Simulation summary

[r²SCAN+rVV10] As1 Bi2 S2(100) (space group #12), terminated by Bi over S and As: mean of the two principal surface stresses (tension positive) = 0.3 N/m
[r²SCAN with HSE06 band edges] calcium metagermanate (space group #88), Ca interstitial: no. of unpaired e⁻ (charge +2) = 0.00, no. of unpaired e⁻ (charge +1) = 1, no. of unpaired e⁻ (charge 0) = 0.00
[r²SCAN on a learned potential's paths] trichromium silicide (space group #223), migration of the Cr vacancy, path: the easiest: diffusion barrier = 1.32 eV
[r²SCAN+U] Ca1 F5 Ti1(110) (space group #15), terminated by F over F and F, from the bulk band edges: IP = 7.02 eV